1. O-Ta glass (28.6 at.% Ta, balance O), C_{i}, average over sites: HSE06 (remark: this method failed its lab check; a learned potential made the glass; only 3 of 6 sites gave a value) effective Hubbard correlation energy U of the defect in the +3 charge state -2.45 eV, effective Hubbard correlation energy U of the defect in the +2 charge state 2.08 eV
2. O-Nb glass (28.6 at.% Nb, balance O), electrons trapped by the film itself, average over sites: HSE06 (remark: this method failed its lab check; a learned potential made the glass) effective Hubbard correlation energy U of the defect in the -1 charge state 0.09 eV
3. O-Hf glass (33.3 at.% Hf, balance O), O_{i}, average over sites: HSE06 (remark: this method failed its lab check; a learned potential made the glass) effective Hubbard correlation energy U of the defect in the 0 charge state 1.19 eV, effective Hubbard correlation energy U of the defect in the -1 charge state -0.69 eV
4. O-La glass (40 at.% La, balance O), W_{La}, average over sites: HSE06 (remark: this method failed its lab check; a learned potential made the glass) effective Hubbard correlation energy U of the defect in the +2 charge state 0.12 eV, effective Hubbard correlation energy U of the defect in the +1 charge state 0.50 eV, effective Hubbard correlation energy U of the defect in the 0 charge state 0.29 eV
5. O-Zn-Sn glass (20 at.% Zn and 20 at.% Sn, balance O), Cl_{i}, average over sites: HSE06 (remark: this method failed its lab check; a learned potential made the glass) effective Hubbard correlation energy U of the defect in the 0 charge state -0.82 eV
6. O-Sc glass (40 at.% Sc, balance O), V_{O}, average over sites: HSE06 (remark: this method failed its lab check; a learned potential made the glass) effective Hubbard correlation energy U of the defect in the +1 charge state 0.11 eV, effective Hubbard correlation energy U of the defect in the 0 charge state 0.75 eV, effective Hubbard correlation energy U of the defect in the -1 charge state 0.26 eV
7. O-Al-Hf glass (25 at.% Al and 12.5 at.% Hf, balance O), Sn_{Al}, average over sites: HSE06 (remark: this method failed its lab check; a learned potential made the glass) effective Hubbard correlation energy U of the defect in the 0 charge state -1.18 eV
8. O-Zr glass (33.3 at.% Zr, balance O), Ir_{Zr}, average over sites: HSE06 (remark: this method failed its lab check; a learned potential made the glass) effective Hubbard correlation energy U of the defect in the 0 charge state 0.56 eV, effective Hubbard correlation energy U of the defect in the -1 charge state 1.15 eV, effective Hubbard correlation energy U of the defect in the -2 charge state -0.09 eV
9. O-Ti glass (33.3 at.% Ti, balance O), F_{O}, average over sites: HSE06 (remark: this method failed its lab check; a learned potential made the glass; only 2 of 6 sites gave a value) effective Hubbard correlation energy U of the defect in the 0 charge state 0.23 eV
10. O-Hf-Si glass (16.7 at.% Hf and 16.7 at.% Si, balance O), Hf-site vanadium, average over sites: HSE06 (remark: this method failed its lab check; a learned potential made the glass) effective Hubbard correlation energy U of the defect in the 0 charge state 1.34 eV, effective Hubbard correlation energy U of the defect in the -1 charge state 1.85 eV
11. amorphous La2Hf2O7, interstitial N, mean over sites: HSE06 (remark: this method failed its lab check; a learned potential made the glass) effective Hubbard correlation energy U of the defect in the 0 charge state 0.10 eV, effective Hubbard correlation energy U of the defect in the -1 charge state 0.78 eV, effective Hubbard correlation energy U of the defect in the -2 charge state -0.87 eV
12. O-Zr-Si glass (16.7 at.% Zr and 16.7 at.% Si, balance O), V_{O}, average over sites: HSE06 (remark: this method failed its lab check; a learned potential made the glass) effective Hubbard correlation energy U of the defect in the +1 charge state -0.45 eV
13. O-Hf-Si-N glass (18.2 at.% Hf, 18.2 at.% Si and 18.2 at.% N, balance O), H_{O}, average over sites: HSE06 (remark: this method failed its lab check in oxides; a learned potential made the glass) effective Hubbard correlation energy U of the defect in the 0 charge state -1.08 eV
14. amorphous CaMgSi2O6, Cr on Mg's site, mean over sites: HSE06 (remark: this method failed its lab check; a learned potential made the glass; HSE06 spreads holes too much in silica; only 3 of 6 sites gave a value) effective Hubbard correlation energy U of the defect in the +2 charge state 1.38 eV
15. amorphous GeO2, As on Ge's site, mean over sites: HSE06 (remark: this method failed its lab check; a learned potential made the glass) effective Hubbard correlation energy U of the defect in the 0 charge state -0.96 eV
16. Si-N-O glass (40 at.% N and 20 at.% O, balance Si), Ag_{i}, average over sites: HSE06 (remark: this method failed its lab check in oxides; a learned potential made the glass) effective Hubbard correlation energy U of the defect in the 0 charge state 0.09 eV